Formula & Case & Theory & Remark & Result \\
\hline
the reaction Ni(tmeda)* → Ni(CH3N(CH2)CH2CH2N(CH3)CH3)* + H* on Al-terminated Ni2Al3(10-11) & tmeda: tetramethylethylenediamine & RPBE//rev-vdW-DF2 & this method puts whole depositions too far uphill & reaction energy at infinite separation of the adsorbed species -0.22 eV \\
OH-terminated amorphous SiO$_2$ (4.1 OH nm⁻²) & reaction O-H* + O-Ta(NtBu)(NMe2)2* → (O)2Ta(NtBu)(NMe2)* + HNMe2 (later ligand exchange; following O-H* + Ta(NtBu)(NMe2)3 → O-Ta(NtBu)(NMe2)2* + HNMe2; the grafted Ta is bonded to one O of the surface), simulation cell of area 1.45 nm² & RPBE//r2SCAN+rVV10 & not checked against measurements; may be largely strain; one patch of a glass that a learned potential made & energy of reaction including desorption of the gaseous product -0.40 eV; reaction energy to the adsorbed products, before desorption -0.35 eV; desorption energy of the gas-phase product -0.05 eV \\
the reaction CHCCH(CH)O* → CHCHO* + CHC* on Ir(100) & - & rev-vdW-DF2 & not checked against measurements & reaction energy at infinite separation of the adsorbed species -0.73 eV \\
bond-breaking step that turns adsorbed HfH(NH$_2$)Cl$_2$ into adsorbed HfH(NH$_2$)Cl plus chlorine adatom on Hf/N-terminated HfN(100) & - & RPBE//rev-vdW-DF2 & this method puts whole depositions too far uphill & reaction energy at infinite separation of the adsorbed species 0.53 eV \\
surface reaction SiClCH3* → CH3* + SiCl* on tetragonal MoSi2(110) (Mo/Si termination) & - & optB88-vdW//rev-vdW-DF2 & not checked against measurements & reaction energy at infinite separation of the adsorbed species 0.56 eV \\
otherwise uncovered (10$\bar{1}$0) surface of GaN & reaction GaCl2* + H* → GaCl* + HCl(g) (elimination from an adsorbed fragment; the group's Cl leaves with the other site's H) at two bonded surface atoms (Ga-H and N-GaCl2), surface supercell of 1.32 nm² & RPBE//r2SCAN+rVV10 & not checked against measurements; the surface rearranged as it relaxed & overall reaction energy, products separated 0.93 eV \\
reaction Si2H6* → 2 SiH3* on Ni/Si-terminated NiSi(111) precovered with 6.9 Cl per nm² & A = 1.16 nm² & RPBE//rev-vdW-DF2 & not checked against measurements & reaction energy at infinite separation of the adsorbed species -0.13 eV \\
reaction Pt(CO)* → Pt* + CO* on Si-terminated PtSi(011) (axes b < a < c) precovered with 15.8 Si per nm² & A = 1.58 nm² & optB88-vdW//rev-vdW-DF2 & this method puts whole depositions too far uphill; the surface itself rearranges; the search may have missed a lower arrangement of the layer & reaction energy at infinite separation of the adsorbed species 0.51 eV \\
AlH3Br* + ZrBr3* → ZrHBr3* + AlH2Br* on the Al-terminated (110) surface of D0₂₃ ZrAl3 & - & RPBE//rev-vdW-DF2 & this method puts whole depositions too far uphill & reaction energy at infinite separation of the adsorbed species -0.81 eV \\
Y$_2$O$_3$ in non-crystalline form & reaction Y-O + H2 → Y-H + H-O of one molecule with one Y-O bond, for cleavage of one 2.32 Å bond selected for a low transition-state energy, where the attacked Y has 6 O neighbors and the departing O has 3 Y neighbors, with angles of 96° and 131° to the bond at that O & rev-vdW-DF2 on r2SCAN+rVV10 geometries & the same calculation in r2SCAN+rVV10 missed its lab check on reaction energies; a learned potential made the glass; other bonds change too; the search is unsure in glasses with a metal & net reaction energy E$_{rxn}$ (reference: molecule in vacuum and empty glass matrix, negative values favorable) 0.26 eV \\
cleavage of iodine from surface-bound SiI$_3$OCH$_3$, with SiI$_2$OCH$_3$ and I both staying adsorbed, on NbSi$_2$(10$\bar{1}$2) terminated by silicon & - & r2SCAN+rVV10//rev-vdW-DF2 & not checked against measurements & reaction energy at infinite separation of the adsorbed species -1.75 eV \\
the reaction Ru(EtCp)2* + H* → Ru(EtCp)* + EtCpH* on Ru(10-11) & EtCpH: 1-ethylcyclopentadiene & optB88-vdW//rev-vdW-DF2 & this method puts whole depositions too far uphill & reaction energy at infinite separation of the adsorbed species -2.34 eV \\